compound	system	theory	remark	result
the reaction Mo((CH3)3CN)2(N(CH3)2)2* → Mo((CH3)3CN)2(CH3NCH2)(N(CH3)2)* + H* on Mo(321) precovered with 5.4 CO per nm²	1.67 nm² cell	harmonic transition-state theory on RPBE//rev-vdW-DF2	the barrier may be far too high, as the path may not begin at the reactant's lowest pose; may be too fast, as any rise to the separated fragments isn't counted	base-10 logarithm of the reaction probability per incident gas molecule at 300 °C, if not blocked by the layer -35.6
thermal ALD of W on W(110) from W(CH3)6, then O2, then NH3	doses: 10 Pa for 2 s then 100 Pa for 10 s then 100 Pa for 10 s, with 5 s purges	a mean-field microkinetic model on r2SCAN+rVV10//rev-vdW-DF2 (worse than guessing on published processes)	this model missed its lab check; the model has no sink for the precursor's carbon, so any that stays limits growth; no sign that the precursor is stable; saturation is unsure, as dense layers rebuild the surface	upper temperature limit of the ALD window (scanned from 50 to 400 °C) 400 °C
bare Rh(111)	ordered monolayer of the amine C6H7N (R-NH2 → RNH2*, R = phenyl), 3.22 molecules per nm², 1 per cell	rev-vdW-DF2	not checked against measurements	average reaction energy per adsorbate (uncoated surface and gas as reference, negative = favourable) -1.31 eV; reaction energy per unit area relative to the uncoated surface and gas-phase molecules (negative = favorable) -4.2 eV/nm²; work function Φ of the uncoated substrate 5.46 eV
0.25 ML O(hcp)/Ru(0001)-(2×2)	surface Ru atom (bonded to H and 9 Ru; 1.2 Å below the adsorbate-free surface's top heavy atom; one of 3 alike) beside intact adsorbed Hf(NEt2)4, areal coverage of 0.57 per square nanometer	r2SCAN on r2SCAN+rVV10 geometries	-	ground-state Bader charge of Ru 0.01 e; Bader charge of Ru with the core hole (hole charge included) -0.28 e